Computed values

- non-crystalline InGaZnO₄ formed by cooling at 270 kelvin per picosecond, In atom (neighbours O at 2.07, 2.15, 2.15, 2.20, 2.23 and 2.31 Å; nearest metal Ga at 2.99 Å; 4.33 Å from the defect) at interstitial H (charge 0; as H on metal; nearest metals Zn at 1.7 Å, Zn at 1.9 Å, In at 2.7 Å, Ga at 2.9 Å and Ga at 3.1 Å): LAK on r2SCAN geometries (remark: a learned potential made the glass; the structure isn't a minimum in HSE06; this form is never the stable one in HSE06) N_s↑ − N_s↓ in the atom's PAW sphere -0.001 electrons, atomic p spin population (PAW sphere) 0.000 electrons, net spin of d character in the atom's projector augmented-wave sphere 0.001 electrons
- amorphous Ga-Zn oxide (Ga:Zn = 1:1), Ga atom (neighbours O at 1.81, 1.84, 1.88 and 1.90 Å; nearest metal Zn at 3.03 Å; 4.19 Å from the defect) at an O vacancy (charge +1; the missing O was bonded to 2 Ga and 1 Zn; nearest metals Ga at 1.6 Å, Ga at 1.8 Å, Zn at 2.5 Å, Ga at 3.0 Å and Zn at 3.3 Å): r2SCAN meta-GGA (remark: a learned potential made the glass; this form is never the stable one in HSE06) N_s↑ − N_s↓ in the atom's PAW sphere 0.004 electrons, atomic p spin population (PAW sphere) 0.006 electrons, net spin of d character in the atom's projector augmented-wave sphere 0.002 electrons
- In-Zn-O in the amorphous phase (In:Zn at. ratio 1:3), H atom (neighbours In at 1.83 Å (which has 4 O), Zn at 1.86 Å (3 O); nearest O at 2.56 and 2.76 Å) at an O vacancy holding two H (charge +1; as two H on metals; the missing O was bonded to 1 In and 3 Zn; nearest metals In at 1.9 Å, Zn at 2.1 Å, Zn at 2.2 Å, Zn at 2.4 Å and In at 3.3 Å): LAK on r2SCAN geometries (remark: a learned potential made the glass; the structure isn't a minimum in HSE06; this form is never the stable one in HSE06) N_s↑ − N_s↓ in the atom's PAW sphere 0.002 electrons
- In-Ga-O in the amorphous phase (In:Ga at. ratio 1:1), In atom (neighbours O at 2.10, 2.15, 2.16, 2.17 and 2.23 Å; nearest metal In at 3.23 Å; 5.01 Å from the defect) at interstitial H (charge 0; as a hydroxyl; nearest metals Ga at 2.4 Å, Ga at 2.6 Å, In at 2.7 Å, In at 2.8 Å and Ga at 2.8 Å): HSE06 on r2SCAN geometries (remark: a learned potential made the glass; this form is never the stable one in HSE06) N_s↑ − N_s↓ in the atom's PAW sphere 0.002 electrons, atomic p spin population (PAW sphere) -0.001 electrons, net spin of d character in the atom's projector augmented-wave sphere 0.001 electrons
- a-In–Ga–Zn–O with cation ratio In:Ga:Zn = 2:1:2, O atom (neighbours Ga at 1.81 Å (which has 5 O), Ga at 1.83 Å (3 O), Zn at 2.04 Å (5 O); 2.73 Å from the defect) at an O vacancy (charge +1; the missing O was bonded to 1 In and 2 Ga; nearest metals Ga at 1.6 Å, Ga at 2.0 Å, In at 2.5 Å, Zn at 3.4 Å and Zn at 3.5 Å): HSE06 on r2SCAN geometries (remark: a learned potential made the glass; the structure isn't a minimum in HSE06; it may ionize in a larger cell; this form is never the stable one in HSE06) N_s↑ − N_s↓ in the atom's PAW sphere 0.006 electrons, atomic p spin population (PAW sphere) 0.048 electrons
- Ga-Zn-O in the amorphous phase (Ga:Zn at. ratio 5:1), Ga atom (neighbours O at 1.81, 1.82, 1.82 and 1.93 Å; nearest metal Ga at 2.87 Å; 3.09 Å from the defect) at an O vacancy holding one H (charge 0; as H on metal; the missing O was bonded to 2 Ga and 1 Zn; nearest metals Ga at 1.8 Å, Ga at 2.0 Å, Zn at 2.4 Å, Ga at 3.1 Å and Ga at 3.1 Å): HSE06 on r2SCAN geometries (remark: a learned potential made the glass; this form is never the stable one in HSE06) N_s↑ − N_s↓ in the atom's PAW sphere -0.002 electrons, atomic p spin population (PAW sphere) -0.003 electrons, net spin of d character in the atom's projector augmented-wave sphere 0.000 electrons
- Ga-Zn-O in the amorphous phase (Ga:Zn at. ratio 1:5), O atom (neighbours Ga at 1.81 Å (which has 3 O), Zn at 2.00 Å (4 O), Zn at 2.01 Å (4 O), Zn at 2.16 Å (4 O); 2.85 Å from the defect) at an O vacancy (charge +1; the missing O was bonded to 2 Ga and 1 Zn; nearest metals Ga at 1.6 Å, Zn at 1.8 Å, Ga at 2.1 Å, Zn at 3.4 Å and Zn at 3.4 Å): HSE06 on r2SCAN geometries (remark: a learned potential made the glass; this form is never the stable one in HSE06) N_s↑ − N_s↓ in the atom's PAW sphere 0.003 electrons, atomic p spin population (PAW sphere) 0.061 electrons
- non-crystalline Ga₂O₃, H atom (neighbours Ga at 1.77 Å (which has 4 O), Ga at 1.94 Å (4 O); nearest O at 1.54 and 2.28 Å) at interstitial H (charge 0; as H on metal; nearest metals Ga at 1.8 Å, Ga at 1.9 Å, Ga at 2.4 Å, Ga at 2.9 Å and Ga at 3.0 Å): r2SCAN meta-GGA (remark: a learned potential made the glass; the structure isn't a minimum in HSE06; this form is never the stable one in HSE06) N_s↑ − N_s↓ in the atom's PAW sphere 0.211 electrons
- amorphous In-Zn oxide (In:Zn = 1:2), O atom (neighbours Zn at 1.91 Å (which has 4 O), Zn at 2.00 Å (4 O), In at 2.21 Å (6 O), In at 2.48 Å (7 O); 2.75 Å from the defect) with the most spin in its sphere at interstitial H (charge 0; as H on metal; nearest metals Zn at 1.7 Å, Zn at 1.8 Å, Zn at 2.9 Å, In at 3.1 Å and Zn at 3.2 Å): HSE06 on r2SCAN geometries (remark: a learned potential made the glass; this form is never the stable one in HSE06) N_s↑ − N_s↓ in the atom's PAW sphere 0.005 electrons, atomic p spin population (PAW sphere) 0.177 electrons
- a-In–Ga–Zn–O with cation ratio In:Ga:Zn = 1:4:1, Ga atom (neighbours O at 1.79, 1.88 and 1.92 Å; nearest metal In at 3.12 Å; 1.79 Å from the defect) with the most spin in its sphere at an O vacancy (charge +1; the missing O was bonded to 1 In and 2 Ga; nearest metals In at 1.4 Å, Ga at 1.8 Å, Ga at 3.2 Å, Ga at 3.3 Å and Ga at 3.4 Å): LAK on r2SCAN geometries (remark: a learned potential made the glass; this form is never the stable one in HSE06) N_s↑ − N_s↓ in the atom's PAW sphere 0.057 electrons, atomic p spin population (PAW sphere) 0.076 electrons, net spin of d character in the atom's projector augmented-wave sphere 0.012 electrons
- a-In–Ga–Zn–O with cation ratio In:Ga:Zn = 4:1:1, In atom (neighbours O at 2.11, 2.14, 2.16, 2.20, 2.22 and 2.40 Å; nearest metal In at 3.16 Å; 2.77 Å from the defect) at interstitial H (charge 0; as H on metal; nearest metals Zn at 1.7 Å, In at 2.7 Å, In at 2.7 Å, In at 2.8 Å and In at 3.0 Å): LAK on r2SCAN geometries (remark: a learned potential made the glass; this form is never the stable one in HSE06) N_s↑ − N_s↓ in the atom's PAW sphere -0.002 electrons, atomic p spin population (PAW sphere) -0.002 electrons, net spin of d character in the atom's projector augmented-wave sphere 0.001 electrons
- a-In–Ga–Zn–O with cation ratio In:Ga:Zn = 2:1:1, In atom (neighbours O at 2.08, 2.13, 2.16, 2.19 and 2.19 Å; nearest metal Zn at 3.12 Å; 4.81 Å from the defect) at an O vacancy (charge +1; the missing O was bonded to 1 In and 2 Ga; nearest metals Ga at 1.8 Å, In at 2.0 Å, Ga at 2.2 Å, Zn at 3.4 Å and In at 3.6 Å): r2SCAN meta-GGA (remark: a learned potential made the glass; this form is never the stable one in HSE06) N_s↑ − N_s↓ in the atom's PAW sphere 0.004 electrons, atomic p spin population (PAW sphere) 0.002 electrons, net spin of d character in the atom's projector augmented-wave sphere 0.000 electrons
- In-Zn-O in the amorphous phase (In:Zn at. ratio 5:1), In atom (neighbours O at 2.06, 2.10, 2.12, 2.27 and 2.42 Å; nearest metal In at 3.24 Å; 2.0 Å from the defect) at an O vacancy (charge +1; the missing O was bonded to 3 In; nearest metals In at 1.9 Å, In at 2.0 Å, In at 2.1 Å, In at 3.5 Å and In at 3.8 Å): r2SCAN meta-GGA (remark: a learned potential made the glass; it may ionize in a larger cell; this form is never the stable one in HSE06) N_s↑ − N_s↓ in the atom's PAW sphere 0.032 electrons, atomic p spin population (PAW sphere) 0.022 electrons, net spin of d character in the atom's projector augmented-wave sphere 0.008 electrons
- In-Zn-O in the amorphous phase (In:Zn at. ratio 1:1), Zn atom (neighbours O at 1.89, 1.96, 2.05 and 2.11 Å; H at 1.77 Å; nearest metal In at 3.01 Å; 1.77 Å from the defect) at an O vacancy holding two H (charge +1; as two H on metals; the missing O was bonded to 2 In and 1 Zn; nearest metals Zn at 1.8 Å, In at 2.1 Å, In at 2.2 Å, In at 3.2 Å and In at 3.4 Å): LAK on r2SCAN geometries (remark: a learned potential made the glass; the structure isn't a minimum in HSE06; this form is never the stable one in HSE06) N_s↑ − N_s↓ in the atom's PAW sphere -0.010 electrons, atomic p spin population (PAW sphere) -0.006 electrons, net spin of d character in the atom's projector augmented-wave sphere 0.092 electrons
- amorphous In-Ga-Zn oxide (In:Ga:Zn = 3:2:1), O atom (neighbours In at 2.06 Å (which has 4 O), In at 2.15 Å (4 O), In at 2.24 Å (6 O); 3.65 Å from the defect) at an O vacancy holding one H (charge 0; as H on metal; the missing O was bonded to 1 In, 2 Ga and 1 Zn; nearest metals In at 1.8 Å, Ga at 2.0 Å, Zn at 2.2 Å, Ga at 2.5 Å and Ga at 3.5 Å): r2SCAN meta-GGA (remark: a learned potential made the glass; it may ionize in a larger cell; this form is never the stable one in HSE06) N_s↑ − N_s↓ in the atom's PAW sphere 0.005 electrons, atomic p spin population (PAW sphere) 0.052 electrons
- a-In–Ga–Zn–O with cation ratio In:Ga:Zn = 1:1:4, O atom (neighbours Zn at 1.90 Å (which has 3 O), Zn at 1.97 Å (4 O), Zn at 1.98 Å (4 O), Zn at 2.25 Å (5 O); 2.46 Å from the defect) at interstitial H (charge 0; as H on metal; nearest metals Zn at 1.7 Å, In at 2.0 Å, Zn at 2.7 Å, In at 2.8 Å and Zn at 3.2 Å): HSE06 on r2SCAN geometries (remark: a learned potential made the glass; the structure isn't a minimum in HSE06; this form is never the stable one in HSE06) N_s↑ − N_s↓ in the atom's PAW sphere 0.003 electrons, atomic p spin population (PAW sphere) 0.155 electrons